Formula; Space group; System; Functional; Remark; Ionization energy [eV]
AlIn₂Sb₃; Imm2, #44; (010) face, film 6.8 angstroms in thickness; r2SCAN meta-GGA; -; 4.89
InN₃Sc₂; Pmmn, #59; (010) face, film 4.5 angstroms in thickness; r2SCAN meta-GGA; -; 3.94
HgS₃Zn₂; Fdd2, #43; (010) face, film 11.7 angstroms in thickness; r2SCAN meta-GGA; -; 6.13
Cl₄KTl; I4₁/a, #88; (001) face, film 3.8 angstroms in thickness; HSE06 hybrid DFT; -; 8.76
Cs2KI3; -; (11-20) film, about 10 Å thick ({110} on the underlying cubic axes); DFT (PBEsol); -; 5.27
BaNiF₆ (barium hexafluoronickelate(IV)); -; slab model of the (112̄0) surface, ~11 Å thick; HSE06 hybrid DFT; -; 10.54
In₂Se₅; I4/m, #87; (100) face, film 7.3 angstroms in thickness; DFT (PBEsol); -; 5.95
Ga₂O₇Ti₂; P2₁/c, #14; (010) face, film 9.8 angstroms in thickness; r2SCAN+D3(BJ)-ATM; -; 7.54
β-TeI; C2/m; sheet, 1 layer; HISS; -; 6.70
Cd₃Se₄Sn; I4̄2m, #121; (100) face, film 12.5 angstroms in thickness; HSE06 hybrid DFT; -; 5.71
HfS₆SnTi; R3, #146; two-dimensional crystal, 2 monolayers; MS1; doubtful: the cells may differ in a second way, such as a distortion that only some of them made, so their differences needn't come from the stated change; 6.80
SbGaS2Te; Cc; (010) surface, 18.6 Å film; DFT (PBEsol); -; 5.27
Hg₅S₃Se₂; C2, #5; (100) face, film 18.9 angstroms in thickness; HSE06 hybrid DFT; -; 6.21
InAsO₄ (indium(III) arsenate); I4₁/amd, #141; (110) face, film 9.7 angstroms in thickness; WC; -; 7.71
Pb₇S₅Se₂; P1̄, #2; (010) face, film 8.5 angstroms in thickness; DFT (PBEsol); -; 4.43
PtS₆SnTi; R3, #146; two-dimensional crystal, 1L; r2SCAN+rVV10; doubtful; 6.81
CdS₂Te₂Zn₃; P3m1, #156; (112̄0) face, film 4.1 angstroms in thickness; DFT-LDA; -; 5.96
Li3NbO4; Pmn21; (110) surface, 8.5 Å film; HISS; -; 8.19
NbRbS₃; Cmc2₁, #36; (010) face, film 18.2 angstroms in thickness; TASK; -; 4.69
GeSSe₉Sn₄; Cm, #8; two-dimensional crystal, 1L; optPBE-vdW; doubtful; 6.07
BaBiHgNa; F4̄3m, #216; (110) face, film 14.1 angstroms in thickness; HISS+SOC; -; 3.30
BiLiSn₃Te₅; -; slab model of the (112̄0) surface, slab thickness of about 9 Å, surface indexed in the ordered cell; r2SCAN meta-GGA; -; 4.62
InSbSe; Cm, #8; two-dimensional crystal, 1L; r2SCAN+D3(BJ); doubtful; 5.43
Ag₂GeSSe₂; Cmc2₁, #36; (010) face, film 10.7 angstroms in thickness; DFT (PBEsol); -; 5.40